Calculated properties

Calculations on orthorhombic VBaF4 (space group Cmc21) with a switching path (energies and Berry phases in r²SCAN+U) yield an ideal switching field of 41.1 MV/cm. Calculations on ZnFe2S4 (space group Pmn21) with a switching path (energies and Berry phases in r²SCAN) yield an ideal switching field of 35.9 MV/cm.